TlHfTeSe (space group P3m1) by r²SCAN+rVV10 => E$_{f}$ -0.88 eV per atom
NbAgSe3 (space group Cmcm), neutral vacancy on the Se sublattice by r²SCAN+rVV10 => vacancy-induced change in total magnetic moment 1.19 Bohr magnetons
PuBiBa$_{2}$O$_{6}$ (space group C2/m), V$_{O}^{0}$, O-rich by DFT-r2SCAN => E$_{f}$ 3.34 eV
ThP2 (space group P21/m), (011) surface by r²SCAN+rVV10 => γ$_{surf}$ 1.15 J/m^2
MgCuGa (space group Cmcm) by DFT-r2SCAN => total magnetic moment per atom 0.00 μB/atom
O3-sodium chromium oxide (space group R-3m), V$_{O}^{0}$, O-rich by r²SCAN+U => E$_{f}$ 5.80 eV
A-type scandium sesquioxide, (0001) surface by DFT-r2SCAN => ionisation potential (IP) with the slab's exchange-correlation functional 7.05 eV, electron affinity (EA) from the exchange-correlation functional used for the slab 3.11 eV
ATO-type SiO2 at 355 K and 0.8 bar, 20% Xe in Kr, emptied to 0.02 bar by VASP (rev-vdW-DF2) => uptake difference q$_{ads}$ − q$_{des}$ 0.487 mmol/g
orthorhombic beryllium silicon nitride (space group Pna2$_{1}$), (010) surface by r²SCAN+rVV10 => γ$_{surf}$ 2.81 J/m^2
HfSiS$_{4}$ (space group C2/m) by DFT-HSE06 => computed smallest direct gap 2.25 eV
TlCuRh2Se4 (space group R3m) by the learned potential PET-MAD, at its own relaxed structure and not DFT's => volume after relaxation with a machine learning potential 20.85 Å3/atom, MLIP formation energy (MLIP-relaxed structures) -0.437 eV per atom, ΔE$_{MLIP}$ vs. competing phases (all phases MLIP-relaxed) 30 meV atom⁻¹
YTeBr (space group Pmmn) by r²SCAN+D4 => total magnetic moment per atom 0.00 μB/atom
ScTlF$_{4}$ (space group C2/c) by r²SCAN+rVV10 => total magnetic moment per atom 0.00 μB/atom
PtLaH (space group Cmcm), (010) surface by r²SCAN+rVV10 => γ$_{surf}$ 1.11 J/m^2
AgPd$_{2}$Ba (space group R-3m), (0001) surface by DFT-r2SCAN => γ$_{surf}$ 0.70 J/m^2
SiOS (space group P2$_{1}$2$_{1}$2$_{1}$) by DFT-HSE06 => computed smallest direct gap 5.70 eV
ReMoP (space group Pnma) by DFT-r2SCAN => density 12.39 g cm⁻³, energy of cohesion 5.78 eV per atom, electronic DOS g(E$_{F}$) 0.507 per eV per atom
AcRh (space group Cmcm) by DFT-PBE => density 10.44 g cm⁻³, energy above the lowest-energy combination of other phases -52 meV atom⁻¹, energy of cohesion 5.35 eV per atom, electronic DOS g(E$_{F}$) 0.44 per eV per atom
Ir$_{5}$Gd (space group P6/mmm) by DFT-r2SCAN => E$_{f}$ -0.29 eV per atom
PbFCl-type CaHCl (space group P4/nmm) by DFT-r2SCAN => density 2.54 g cm⁻³, energy above the lowest-energy combination of other phases -31 meV atom⁻¹, energy of cohesion 3.65 eV per atom; vs observed: density 2.45 g/cm³ (PbClF type, 298 K)
lutetium oxide bromide (space group P4/nmm), (001) surface by band alignment in G0W0 (on r²SCAN's bands) => G0W0 ionization potential 8.67 eV, G0W0 electron affinity of the most stable surface 2.29 eV
Ir$_{2}$Si (space group Pnma), (001) surface by DFT-r2SCAN => γ$_{surf}$ 2.16 J/m^2
BiICl$_{2}$ (space group P-1) by vdW-DF3-opt2 => energy above the lowest-energy combination of other phases 17 meV atom⁻¹
aluminum oxide bromide (space group Pca2$_{1}$) by r²SCAN+rVV10 => V/N 19.9 Å3/atom
Hg$_{3}$Nb$_{2}$Ta$_{4}$C$_{3}$ (space group P-3m1) by DFT-r2SCAN => density 13.44 g cm⁻³, energy above the lowest-energy combination of other phases 58 meV atom⁻¹, energy of cohesion 6.18 eV per atom, electronic DOS g(E$_{F}$) 0.53 per eV per atom
Au on Pd(100) at −2% strain, at 380 K and 0.2 ML/s by PBE hop and exchange barriers with kinetic Monte Carlo => share of atoms swapped into the seed layer 0.0 %
InCu$_{2}$LuO$_{4}$ (space group P-6m2) by DFT-r2SCAN => total magnetic moment per atom 0.00 μB/atom
CsPt4P3 (space group P4/mmm) by r²SCAN+rVV10 => total magnetic moment per atom 0.00 μB/atom
Au$_{2}$Th (space group P6/mmm), (10-11) surface by DFT-PBE => γ$_{surf}$ 1.00 J/m^2
ZnO:Ag ([Ag] = 10^17 cm⁻³, growth temperature 900 °C, anion share 1) by VASP (PBEsol with hybrid band edges) => acceptor level above the valence band maximum 1.80 eV
ZrCu2As2 (space group Cmcm) by DFT-r2SCAN => total magnetic moment per atom 0.00 μB/atom
ZnTe:P ([P] = 10^19.42 cm⁻³, growth temperature 600 °C, anion share 0.3) by our DFT code (r²SCAN) (remark: an upper limit) => base-10 logarithm of the compensating charge per cubic centimeter 12